Simulation summary

WCl5 adsorbed on a full inhibitor layer of bis(dimethylamino)dimethylsilane (bound by SiMe2(NMe2)2 + H* → SiC4H12N* + C2H7N; 2.1 per nm²) on amorphous SiO2 film surface with an areal OH density of 4.1/nm² (supercell area of 1.45 nm²) was studied in transition-state theory on HSE06-D3(BJ)//r²SCAN+rVV10 (remark: not checked against measurements; one patch of a glass that a learned potential made; the slab has a lower form; with estimated vibrations), where its Arrhenius activation energy of molecular desorption (400 °C) equals 0.98 eV, its log10 of the rate constant of molecular desorption in s⁻¹ (250 °C) equals 7.6, its log10 of the rate constant of molecular desorption in s⁻¹ (400 °C) equals 9.8 and its log10 of the rate constant of molecular desorption in s⁻¹ (550 °C) equals 11.1.